Simulation summary

r2SCAN on r2SCAN+rVV10 geometries run on Pca2_1 Hf0.5Zr0.5O2 (001) slab in vacuum (6 cation layers), polar axis c, Hf and Zr in alternate planes, with 2 × (OH⁻ added on the positive face and H⁺ added on the negative face) per 26 Å² cell, faces named by its polarization as cut (remark: not checked against measurements; the film left that phase as it relaxed, and what it became depends on the search; sensitive to the arrangement of H) finished: vacuum level at the polarization's positive face minus that at its negative face = 0.00 eV
LDA on r2SCAN+rVV10 geometries run on a free-standing (111) film of 5 cation layers cut from polar orthorhombic (Pca21) HfO2, polar axis c, at -1.5% biaxial strain, with 1 × (OH⁻ added on the positive face and H⁺ added on the negative face) per 44 Å² cell (remark: not checked against measurements; sensitive to the arrangement of H) finished: vacuum level at the polarization's positive face minus that at its negative face = 0.29 eV
r2SCAN+rVV10 run on Pca2_1 ZrO2 (101) slab in vacuum (7 cation layers), polar axis c, bare (remark: not checked against measurements; it may have no barrier to the lower form; only metastable) finished: vacuum level at the polarization's positive face minus that at its negative face = -1.42 eV